C6H3Cl3 [C2/c], at 3 GPa by r²SCAN+rVV10 -> volume 12.1 Å^3/atom
lutetium monotelluride [P-6m2] by DFT-LDA -> enthalpy of formation -1.17 eV atom⁻¹
C<sub>10</sub>H<sub>2</sub>I<sub>2</sub>O<sub>2</sub>S<sub>2</sub> [P2<sub>1</sub>/c], P = 4.5 GPa by rVV10 (remark: without LO-TO splitting) -> highest-frequency Γ mode without LO–TO splitting 3146 cm⁻¹
Sn2ZrO4 [P42/mbc] by HSE06 hybrid DFT -> calculated E<sub>g</sub> (direct) 2.716 eV, G<sub>VRH</sub> 21.30 GPa, VRH Young's modulus 57.25 GPa, elastic stiffness constant C<sub>11</sub> 67.78 GPa, elastic stiffness constant C<sub>12</sub> 62.04 GPa, elastic stiffness constant C<sub>13</sub> 32.28 GPa
Cd<sub>5</sub>BeS<sub>3</sub>Te<sub>3</sub> [Cm] by DFT (PBEsol) -> directionally averaged hole effective mass (harmonic mean) 0.256 m_e
CeInOSe2 [P4/nmm] by TM -> net magnetic moment μ 0.11 μ_B/atom
Li<sub>4</sub>SrAs<sub>2</sub> [R-3m] by WC -> electron effective mass 0.38 m_e
In<sub>2</sub>CF<sub>2</sub> [P-3m1] by HSE06 hybrid DFT -> calculated VBM–CBM gap 0.39 eV
Hf<sub>4</sub>ZrSe<sub>10</sub>, sheet by r2SCAN meta-GGA -> calculated VBM–CBM gap 0.99 eV
half-Heusler TiPtGe [F-43m] by rSCAN -> volume 17.5 Å^3/atom
Mn<sub>2</sub>FeSi [I4/mmm] by DFT (PBEsol) (remark: doubtful) -> DOS within ~0.2 eV of E<sub>F</sub> 0.854 states/eV per atom, DOS spin polarization near E<sub>F</sub> 88.25 %, maximum local spin moment 2.358 Bohr magnetons, magneto-crystalline anisotropy energy per atom (positive values indicate an easy axis) -0.012 meV/atom, magnetocrystalline anisotropy energy per unit volume (positive values favor an easy axis) -0.183 MJ/m³, m<sub>L</sub> (most magnetic element) 0.006 Bohr magnetons
MgVO<sub>3</sub> [Cmcm], (010) in-plane biaxial strain of -3% by DFT (PBEsol) -> net magnetic moment μ 0.20 μ_B/atom
Pb<sub>2</sub>ZnSSe<sub>2</sub> [Cmc2<sub>1</sub>] by HLE16 -> electron effective mass 0.38 m_e
Mg<sub>4</sub>Sn<sub>3</sub> [Immm] by DFT-LDA -> enthalpy of formation -0.08 eV atom⁻¹
Ba<sub>2</sub>Sc<sub>3</sub>GaO<sub>8</sub> [P3] by DFT (PBEsol) (remark: doubtful) -> directionally averaged hole effective mass (harmonic mean) 2.797 m_e
TaW<sub>3</sub>S<sub>7</sub>Te [P3m1] by r²SCAN+D3(BJ) -> volume 19.1 Å^3/atom
HfZr<sub>2</sub>MoN<sub>4</sub> [C2] by DFT (PBEsol) -> DOS within ~0.4 eV of E<sub>F</sub> 0.361 states/eV per atom
TiInBr6 [R-3] by HSE06 hybrid DFT (remark: doubtful: it includes the strain energy of another functional's geometry) -> enthalpy of formation -1.09 eV atom⁻¹
C4H12Si [Pnma], at 2 GPa by non-SCC DFTB+LJ (tight binding) -> calculated E<sub>g</sub> (direct) 13.28 eV
Ge<sub>2</sub>N<sub>2</sub>O [Cmc2<sub>1</sub>], +1.5% strain along the [100] axis, no transverse cell relaxation by PET-MAD-S 1.6 (machine-learned potential) -> energy difference ΔE with respect to the unstrained lattice 1.689 meV/atom, tension-positive uniaxial stress 2.632 GPa
Co4Pt5Zn [P4/mmm] by DFT-LDA -> enthalpy of formation -0.14 eV atom⁻¹
InGaB<sub>4</sub> [Immm] by DFT (PBEsol) -> calculated VBM–CBM gap 0.00 eV
Cd<sub>2</sub>Zn<sub>3</sub>SSe<sub>4</sub> [R3m] by MACE-MPA-0 (machine-learned potential) -> B<sub>0</sub> 51 GPa
Sc<sub>2</sub>FeRu<sub>3</sub>C<sub>2</sub>P<sub>2</sub> [Cm], (100) in-plane biaxial strain of -0.8% by PBEsol+DMFT -> maximum long-time d-shell magnetic moment in the paramagnetic phase 0.189 Bohr magnetons, largest instantaneous d-electron local moment 1.709 Bohr magnetons, effective mass enhancement 1.149
TaFe<sub>4</sub>Au [F-43m] by TM -> DOS within ~0.2 eV of E<sub>F</sub> 0.700 states/eV per atom, DOS spin polarization near E<sub>F</sub> -26.31 %, maximum local spin moment 1.766 Bohr magnetons
Sr<sub>3</sub>In<sub>2</sub>O<sub>6</sub> [I4/mmm], (001) in-plane biaxial strain of +1.5% by DFT (PBEsol) -> volume 15.9 Å^3/atom
RbPbP [P6<sub>3</sub>mc] by DFT (PBEsol) -> calculated E<sub>g</sub> (direct) 0.737 eV
Sc<sub>4</sub>Co<sub>2</sub>PdZn [R-3m], ↑↓↑↓ spin stacking of (10-10) planes by vdW-DF2 -> DOS within ~0.4 eV of E<sub>F</sub> 0.700 states/eV per atom, maximum local spin moment 0.000 Bohr magnetons
LuY5Bi6 [C2/m] by AM05 (remark: doubtful: it includes the strain energy of another functional's geometry) -> enthalpy of formation -0.90 eV atom⁻¹
trigonal Nb2SSeTe2 [P3m1, no. 156], lattice fixed to that of Mo2SSeTe2 by TASK -> DOS within ~0.4 eV of E<sub>F</sub> 0.787 states/eV per atom
HfMnAu6 [C2/m] by HSEsol -> calculated VBM–CBM gap 0.00 eV
CdMg5Se6 [P3m1] by DFT (PBEsol) -> G<sub>VRH</sub> 15.04 GPa, VRH Young's modulus 40.90 GPa, elastic stiffness constant C<sub>11</sub> 73.87 GPa, elastic stiffness constant C<sub>12</sub> 38.62 GPa, elastic stiffness constant C<sub>13</sub> 33.76 GPa